Calculated properties

## AlNi in Pm-3m, #221, free-standing 0.79 nm diameter [100] nanowire, periodic Al6Ni6 cell of 12 atoms, current parallel to the wire, at 300 K
PBEsol on rescaled r2SCAN geometries results
remark: not checked against measurements; functionals differ widely on its moments; its moments gain little, and may vanish with more k-points
ballistic conductance: 6.88 G₀
ballistic conductance normalised to cross-sectional area: 1.08 ×10¹⁵ S/m²
specific ballistic conductance (G/A) divided by its bulk value: 1.09
σ/σ_bulk (same constant τ): 0.613

## amorphous mixed oxide of indium, gallium and zinc in the atomic proportions 3:1:2, In atom (with a share of the trapped electrons; neighbours O at 2.14, 2.15, 2.19, 2.25 and 2.41 Å; nearest metal In at 2.85 Å; 1.7 Å from the defect) at an O vacancy (charge 0; the missing O was bonded to 2 In, 1 Ga and 1 Zn; nearest metals In at 1.5 Å, In at 1.7 Å, Ga at 2.3 Å, Zn at 2.9 Å and Ga at 3.4 Å)
r²SCAN results
remark: such values missed their lab check, which had only other elements; a learned potential made the glass; includes a lasting rearrangement of the glass
QCC C_Q for In-115: -117 MHz
electric field gradient asymmetry parameter: 0.73